{"formula": "amorphous In-Ga-Zn oxide (In:Ga:Zn = 1:1:4)", "case": "O atom (bonded to 1 In and 3 Zn; 3.00 Å from the defect) at an O vacancy with one H 3.8 Å away (charge -1; as H on metal; the missing O was bonded to 1 In, 1 Ga and 2 Zn; the metals nearest to the vacant site are Zn at 1.6 Å, In at 1.6 Å, Zn at 2.1 Å, Zn at 2.4 Å and Ga at 2.9 Å)", "xc": "r²SCAN", "remark": "not checked against measurements; a learned potential made the glass; it may ionize in a larger cell; metals trap two of the electrons, and in HSE06 such forms are almost never as stable as charge +1; without the cell's charged background, about 0.2 eV higher per unit of positive charge; with the core hole its sign may differ", "O 1s XPS binding energy shift (initial-state approximation) referenced to the mean of all O sites in the defect-free film [eV]": -0.29, "initial-state contribution to the O 1s binding energy shift, referenced to the same atom with no defect present [eV]": -0.19}
{"formula": "a-GaZnO (Ga:Zn = 1:2)", "case": "mean spectrum of 56 random O atoms, without defects, with a broadening of 1 eV, energy calibration based on the measured peak position of ZnO", "xc": "LAK with a full core hole on r2SCAN geometries", "remark": "such values missed their lab check; a learned potential made the glass", "O K-edge absorption onset at a cross section of 0.25 Mb [eV]": 532.29, "spectral centroid Ec of the oxygen K-edge absorption in the range 528 to 548 eV [eV]": 538.61, "E_peak of the O K-edge absorption (single peak) [eV]": 534.7}
{"formula": "SnO2 (P42/mnm) heavily doped with V to 1.1×10²¹ cm⁻³ (4.17% substitution of Sn)", "case": "periodically repeated neutral dopants, lattice constants fixed at the undoped r2SCAN values, no SOC", "xc": "HSE06 on r2SCAN geometries", "remark": "not checked against measurements", "calculated majority-channel V d gap-level centroid, E − E_VBM [eV]": 0.050, "calculated E_min(V d, majority spin, gap) − E_VBM [eV]": 0.04, "calculated top of the majority-spin V d impurity band in the band gap, measured from the valence band maximum [eV]": 0.060, "filling of the majority-spin V d level in the gap [%]": 100, "V contribution to the V d level within the band gap, majority-spin channel [%]": 68}
{"formula": "clean Ge(100)-p(2×2) with buckled dimers", "case": "N atom (bonded to 2 C and Zr, and to Ge of the surface; one of 2 alike) of intact adsorbed Zr(NMe2)4, adsorbed at a surface density of 0.78 × 10¹⁴ per cm²", "xc": "r2SCAN+rVV10", "minimum bond distance r_min(N–C) [Å]": 1.47, "longest N-C bond distance [Å]": 1.48, "interatomic distance between bonded N and Zr atoms [Å]": 2.37, "N–Ge bond length to the surface [Å]": 2.01, "perpendicular height above the outermost heavy atom of the adsorbate-free substrate [Å]": 1.3}
{"formula": "otherwise H-covered 3C-SiC(001)-2×1", "case": "reaction NH2* → NH* + H* (decomposition of an adsorbed fragment; the group's H moves to a surface Si atom that is bonded to its site) at the two atoms of one dimer (Si-NH2 and bare Si), 1.52 nm² cell", "xc": "r2SCAN+rVV10", "remark": "the reference surface relaxed to a lower form", "zero-point correction to the activation barrier [eV]": -0.23}
{"formula": "Al/Ru-terminated RuAl(110) with adsorbed CH3C(C)CH2", "xc": "RPBE//rev-vdW-DF2", "remark": "the same calculation in rev-vdW-DF2 missed its lab check", "formation energy relative to CH4(g) and H2(g) [eV]": 4.32}
{"formula": "TiSi", "sg": "#62", "case": "Re dissolved, Δμi ≤ 0 and vacancy E_f ≥ 0 as the only bounds on the rich limits, no limits from other compounds", "xc": "r²SCAN", "remark": "not checked against measurements", "equilibrium Ea for interstitial diffusion from the ground-state site, Ti-rich [eV]": 5.45, "equilibrium Ea for interstitial diffusion from the ground-state site, Si-rich [eV]": 6.06}
{"formula": "SiH3Cl adsorbed on Si-terminated IrSi(011) (axes b < a < c) precovered with 2.5 CH2CHCH2 per nm²", "case": "simulation cell of 1.57 nm² in the surface plane", "xc": "rev-vdW-DF2", "remark": "this method missed its lab check on clean surfaces", "adsorption energy E_ads (negative = bound) [eV]": -0.31}